Simulation summary

Task: estimate the PET-MAD-S 1.6 (machine-learned potential) result for SiGe [R-3m] (under biaxial strain of +1% in the (0001) plane).
Answer: total energy per atom referenced to zero strain 2.321 meV per atom and avg. in-plane stress (+ = tension) 1.711 GPa

Q: What does PET-MAD-S 1.6 (machine-learned potential) give for cubic ScN (+2.4% strain along the [110] axis, no transverse cell relaxation)?
A: The total energy per atom referenced to zero strain is 7.990 meV per atom and the uniaxial stress (tension positive) is 9.360 GPa.